First-principles data

PET-OMat-S (machine-learned potential) run on Y-Sc-Mg compound Y3ScMg4 (space group Im-3m) finished: modulus of rigidity (Hill average) = 22.32 GPa, VRH Young's modulus = 56.81 GPa, C11 = 52.95 GPa, C12 = 36.02 GPa, C44 = 41.70 GPa
DFT-r2SCAN run on B2NP (space group P3m1) finished: modulus of rigidity (Hill average) = 196.9 GPa, VRH Young's modulus = 457.7 GPa, C11 = 472.2 GPa, C12 = 102.1 GPa, C13 = 54.45 GPa
SevenNet-0 (machine-learned potential) run on zirconium vanadium ruthenium silicide Zr2VRu3Si3 (space group Amm2) finished: modulus of rigidity (Hill average) = 46.06 GPa, VRH Young's modulus = 127.6 GPa
SevenNet-l3i5 (machine-learned potential) run on Ba2TeSeO6 (space group Pm) finished: modulus of rigidity (Hill average) = 18.67 GPa, VRH Young's modulus = 48.11 GPa, isotropic Poisson ratio (VRH) = 0.289, longitudinal wave speed cL in a polycrystal = 3.530 km s⁻¹, S-wave velocity of the polycrystalline material = 1.924 km s⁻¹, Debye temperature (elastic) = 239.4 K
PET-OMat-S (machine-learned potential) run on ReMn2Cu3Al6 (space group C2/m) finished: modulus of rigidity (Hill average) = 55.30 GPa, VRH Young's modulus = 145.8 GPa
SevenNet-l3i5+D3(BJ) (machine-learned potential) run on indium scandium oxide InScO3 (space group Cm) finished: modulus of rigidity (Hill average) = 39.43 GPa, VRH Young's modulus = 108.1 GPa, isotropic Poisson ratio (VRH) = 0.370, longitudinal wave speed cL in a polycrystal = 5.960 km s⁻¹, S-wave velocity of the polycrystalline material = 2.704 km s⁻¹, Debye temperature (elastic) = 388.1 K
PET-OMat-S (machine-learned potential) run on V2NbMoO8 (space group Cmmm) (remark: doubtful: it relaxed to a cell whose proportions differ from the given one's by over 8%) finished: modulus of rigidity (Hill average) = 80.41 GPa, VRH Young's modulus = 211.9 GPa, isotropic Poisson ratio (VRH) = 0.318, longitudinal wave speed cL in a polycrystal = 7.676 km s⁻¹, S-wave velocity of the polycrystalline material = 3.969 km s⁻¹, Debye temperature (elastic) = 588.6 K
PET-MAD-S 1.6 (machine-learned potential) run on zinc-blende AlAs (space group F-43m) finished: modulus of rigidity (Hill average) = 40.00 GPa, VRH Young's modulus = 100.4 GPa, C11 = 103.9 GPa, C12 = 50.26 GPa, C44 = 52.32 GPa, isotropic Poisson ratio (VRH) = 0.255; vs lab value: shear modulus = 42.4 GPa, Young's modulus = 116 GPa, C11 = 119.9 GPa (zincblende), C12 = 57 GPa, C44 = 59.5 GPa (zinc blende, 300 K), Poisson's ratio = 0.26 (zincblende)